Crystal	Symmetry	Case	Method	Result
NiCu	P-6m2	-3% biaxial strain in the (0001) plane, other dimensions held	MEAM (force field)	energy difference ΔE with respect to the unstrained lattice 29.22 meV/atom; half-trace of the in-plane stress tensor (compression negative) -15.05 GPa
monoclinic CoNiAl2	P2_1	-1% uniaxial strain along [100]	EAM (force field)	energy difference ΔE with respect to the unstrained lattice 0.378 meV/atom; uniaxial normal stress (compression negative) -1.255 GPa